Formula	Theory	Remark	B0 [GPa]
beta-V₂Mn₂O₇	MACE-MPA-0 (machine-learned potential)	not the ground state	103